Simulation summary

GaTaO4 in C2/m / optB86b-vdW (remark: doubtful: it includes the strain energy of another functional's geometry) / enthalpy of formation: -2.62 eV atom⁻¹
YNiGe in P4/nmm, no. 129 / GGA-PBEsol / ρ_0λ along c: 20.15 10⁻¹⁶ Ω m² / Hill-averaged Poisson ratio: 0.285 / polycrystalline longitudinal elastic wave velocity v_l: 4.956 km/s / polycrystalline transverse sound velocity: 2.719 km/s / Debye characteristic temperature from elastic data: 344.9 K
ZrTiSn in P4/nmm, no. 129 / vdW-DF3-opt2 / DOS within ~0.2 eV of E_F: 0.979 states/eV per atom
ordered Hf0.5Zr1.5Pt in P4mm, no. 99 / r²SCAN / DOS within ~0.2 eV of E_F: 0.489 states/eV per atom
Ba5In in P4/mmm, no. 123, (100) in-plane biaxial strain of -1.2% / r²SCAN / lowest zone-centre optic mode frequency (negative when imaginary): 19.74 cm^-1
Hf3N4 in R-3m, no. 166 / r²SCAN (remark: doubtful) / lattice parameter c: 25.24 angstrom
CsRbGeBr4 in I4mm, +2% biaxial strain in the (110) plane, other dimensions held / r²SCAN / E_strain: 3.502 meV atom⁻¹ / mean in-plane normal stress in the tension-positive convention: 0.696 GPa
Ca4LaB3O10 in Cm, no. 8, 2.5 GPa / r²SCAN / lowest zone-centre optic mode frequency (negative when imaginary): 24.53 cm^-1 / mean high-frequency relative permittivity: 3.073 / mean long-wavelength refractive index: 1.753